{"formula": "tetragonal intermetallic Mn4CuAl5", "sg": "P4/mmm", "xc": "PET-OMat-S (machine-learned potential)", "lowest optical phonon frequency at Γ (imaginary shown as negative) [1/cm]": 83.77}
{"formula": "Cd2InVAs4", "sg": "I-4", "case": "+0.75% biaxial strain in the (001) plane", "xc": "hybrid DFT (HSE06)", "strain energy [meV/atom]": 0.575, "mean biaxial stress (tension positive) [GPa]": 0.465}
{"formula": "TaRhNiZn", "sg": "I-4m2", "xc": "DFT (r2SCAN)", "V/N [Å^3/atom]": 14}
{"formula": "Cl", "sg": "Pbca", "case": "at 2 GPa", "xc": "HSE06+D3", "d_max from Cl to its first coordination shell [Å]": 1.967, "volumetric strain [%]": -21.58}